Calculated properties

crystal	space group	case	functional	result
TaMoSe4 (tantalum molybdenum selenide)	P-6m2	-	vdW-DF-cx	formation energy -0.7 eV per atom
TiC3O8	C2	-	DFT-PBEsol	volume 9 Å³ per atom
CdSnZnO3	Pmm2	-	MACE-MPA-0 (machine-learned potential)	formation energy -1.2 eV per atom
Ti2P2As3I3	Cm	uniaxial [010] strain of +1.5%	PBE+D3(BJ)	longest distance from As to its first shell of neighbours 2.888 Å; mean transverse strain -0.524 %